DFT results

Crystal & Space group & System & Functional & Remark & Result \\
\hline
hexagonal Ca2AgAuAs2 & P-6m2 & (11-20) face, 4.4 Å thick film & hybrid DFT (HSE06) & - & calculated smallest direct gap 1.271 eV \\
orthorhombic ordered In0.5Al0.5S & Pnma & Pb incorporated on the In sublattice, Pb doping level: 6.25% & rVV10 & - & calculated widest gap near the Fermi level 0.845 eV; calculated gap between filled and empty levels 0.000 eV \\
rhombohedral GaAl3BAs5 & R3m & (11-20) face, 7.8 Å thick film & DFT (r2SCAN) & - & surface energy 0.68 J/m² \\
orthorhombic YAl & Cmcm & (001) face, 6.6 Å thick film & hybrid DFT (HSE06) & - & density of states within about 0.2 eV of the Fermi level 0.511 states/eV per atom \\
PtBiAs & P213 & - & MN15-L & - & calculated band gap 0.00 eV \\
rhombohedral KIrSe2 & R-3m & - & DFT (r2SCAN) & - & volume 22.9 Å³ per atom \\
orthorhombic InAl3P3As & Pmm2 & - & DFT (r2SCAN) & - & lattice constant a 3.979 Å; lattice constant b 3.981 Å; lattice constant c 11.28 Å \\
CaGeO3 perovskite & Pnma & K incorporated on the Ca sublattice, K doping level: 12.5% & DFT (PBEsol) & - & calculated widest gap near the Fermi level 2.007 eV; calculated gap between filled and empty levels 0.000 eV \\
triclinic V2AgO6 & P-1 & (100) face, 6.9 Å thick film & hybrid DFT (HSE06) & doubtful & net moment 0.11 μB per atom \\
orthorhombic Li3RhH4 & Cmcm & Ni incorporated on the Rh sublattice, on 1 of 8 sublattice sites & DFT (LDA) & doubtful: it includes the strain energy of another functional's geometry & substitution energy 1.06 eV \\
Co2AgCu & Cm & - & r2SCAN+rVV10 & - & density of states within about 0.4 eV of the Fermi level 0.588 states/eV per atom; spin polarisation near the Fermi level -56.40 %; largest spin moment on one atom 1.970 μB \\
tetragonal CsHS & I4/m & - & hybrid DFT (HSE06) & - & calculated smallest direct gap 4.613 eV \\
orthorhombic YNiGe & Pnma & neutral Ni on the Ge site, supercell size: 24 atoms, reference: pure elements & r2SCAN+rVV10 & - & defect formation energy 2.05 eV \\
orthorhombic AgCNS & - & W incorporated on the Ag sublattice, on 1 of 8 sublattice sites & EV93 & doubtful & calculated gap between filled and empty levels 0.402 eV \\
cubic V3Al & Pm-3n & Mn incorporated on the Al sublattice, on 1 of 8 sublattice sites & PBEsol+DMFT & - & largest lasting moment of a d shell in the paramagnet 0.428 μB; largest instantaneous moment of a d shell 2.123 μB \\
2H-WS2 & P63/mmc & Ru substituting for W, 1 in 8 & OFR2 & doubtful: it includes the strain energy of another functional's geometry & substitution energy 3.00 eV \\
MgSc5Ir4 & P4/mmm & - & DFT (r2SCAN) & - & energy of formation -0.94 eV per atom \\
PtTe2 & C2/m & sheet, 2 layers & r2SCAN+D3(BJ) & - & electron affinity 4.40 eV \\
hexagonal Zr2MoB6 & P6/mmm & neutral B interstitial, calculated in a cell of 27 atoms & DFT (PBEsol) & - & density of states within about 0.4 eV of the Fermi level 0.315 states/eV per atom \\
NbCo2Sn & Pmma & neutral Co vacancy (site 1 of 2), 32-atom cell, from the pure elements & DFT (r2SCAN) & doubtful & defect formation energy 0.21 eV \\
beta′-MoO3 & P2_1/c & Ge incorporated on the Mo sublattice (site 2 of 2), on 1 of 8 sublattice sites & hybrid DFT (HSE06) & doubtful: it includes the strain energy of another functional's geometry & substitution energy 5.73 eV \\
tetragonal Ga3AlP2As2 & P-4m2 & Ge incorporated on the As sublattice, on 1 of 8 sublattice sites & DFT (PBEsol) & doubtful & net spin moment of the cell 0.092 μB; largest spin moment on one atom 0.017 μB \\
tetragonal SrMgZnGa2 & I-4m2 & (100) face, 8.7 Å thick film & vdW-DF3-opt1 & - & density of states within about 0.2 eV of the Fermi level 0.507 states/eV per atom \\
tetragonal Nb4WSi3 & I4/mcm & (101) face, 4.5 Å thick film & DFT (r2SCAN) & - & surface energy 2.36 J/m² \\
cubic BaIrGe & P2_13 & (001) face, 10.1 Å thick film & vdW-DF2 & - & calculated band gap 0.00 eV \\
tetragonal BaLaAu4 & I-4m2 & (100) face, 6.3 Å thick film & hybrid DFT (HSE06) & doubtful: it includes the strain energy of another functional's geometry & surface energy 0.74 J/m² \\
orthorhombic ordered Hf0.25Zr0.75O2 & C222 & neutral Hf interstitial, calculated in a cell of 36 atoms & M05-2X & doubtful: a label or description may not fit the structure that was computed & calculated widest gap near the Fermi level 4.587 eV; calculated gap between filled and empty levels 3.356 eV \\
cubic LaNiBi & F-43m & neutral Ni interstitial, supercell size: 24 atoms, reference: pure elements & SCAN & doubtful: it includes the strain energy of another functional's geometry & defect formation energy 1.81 eV \\
tetragonal Tl2PtCl4Br2 & I4/mmm & (101) face, 5.7 Å thick film & DFT (r2SCAN) & - & ionization potential 6.87 eV \\
orthorhombic Rh5PtAl6 & Cmmm & neutral Al monovacancy (next to 6 Al, 2 Pt and 6 Rh), calculated in a cell of 36 atoms & SG4 & - & density of states within about 0.4 eV of the Fermi level 0.287 states/eV per atom \\
LiMgCl2Br & P21/m & - & rVV10 & - & volume 22.3 Å³ per atom \\
rhombohedral NaRuBi2O6 & R3 & neutral Bi monovacancy (site 1 of 2), calculated in a cell of 30 atoms & rev-vdW-DF2 & - & density of states within about 0.4 eV of the Fermi level 0.495 states/eV per atom \\